First-principles data

According to r2SCAN+rVV10, triclinic C10H11N3O3 (P-1, triclinic) has a DOS effective mass m_d* of the conduction band of 7.6 m₀, a CB effective density of states at 300 K of 5.2e+20 cm^-3, a CB1–CB2 separation of 0.01 eV, an effective mass of holes of 6.4 m₀, a valence-band density-of-states effective mass of 6.8 m₀ and a N_v at 300 K of 4.5e+20 cm^-3. At the DFT (r2SCAN) level, Y4InC2Bi (P-6m2) shows an ε_2^inter(3 eV) of 7.0 and an ε_2^inter(5 eV) of 8.4. According to r2SCAN+rVV10, monoclinic praseodymium yttrium chloride PrYCl3 (C2/m, monoclinic) has a formation energy from the elements of -2.2 eV per atom. At the GW (G0W0@r2SCAN) level, orthorhombic scandium niobium iridium antimonide ScNbIr2Sb2 (Pmn21, orthorhombic) shows a theoretical smallest direct gap of 1.21 eV, a Z_VBM of 0.76, a quasiparticle weight at the conduction band minimum of 0.75, a theoretical E_g (with SOC) of 0.64 eV and a theoretical smallest direct gap including spin–orbit coupling (SOC) of 1.13 eV.